Computed values

CH2CHCHCH2-precovered Ru(0001) (2.0 CH2CHCHCH2 per nm²) with adsorbed COOH (supercell area of 1.02 nm²) was studied in rev-vdW-DF2, where its shortest O-Ru distance (adsorbate O, surface Ru) equals 2.18 angstrom, its shortest C-Ru distance (adsorbate C, surface Ru) equals 2.02 angstrom, its longest O-C bond length in the adsorbate equals 1.35 angstrom and its O–H bond distance in the adsorbate equals 0.98 angstrom.